crystal, case, method, remark, stable charge with the Fermi level at the VBM of amorphous InGaZn4O7 [e], stable charge with the Fermi level at the CBM of amorphous InGaZn4O7 [e]
near-interface N_O in an a-Al2O3/a-InGaZn4O7 stack, "6.4 Å into the amorphous InGaZn4O7 from interface 1, at a site bonded to 1 Ga + 1 In + 2 Zn", TASK, one site in one model; shallow levels aren't counted; a nearby site is lower; a lower state of another sort isn't counted; includes a wider rearrangement of the stack; a more oxidized form may be more stable, 5, -1